Computed values

Cu2BeSiTe4 (space group I-4) | GGA-PBEsol (remark: without LO-TO splitting) | top zone-centre optical mode: 456 cm-1
ordered ZnSe0.6Te0.4 (space group C2/m) | PET-OMAD-S (machine-learned potential) | incompressibility: 56 GPa
ThNBr (space group P4/nmm), (001) biaxial strain, ε = -1.5% | HSE (remark: doubtful: it relaxed to a cell whose proportions differ from the given one's by over 8%) | lowest q = 0 optical phonon frequency ν_opt (minus sign if imaginary): 66.28 cm-1
MnFeNb2 (space group Fm-3m) | MACE-MPA-0 (machine-learned potential) | incompressibility: 186 GPa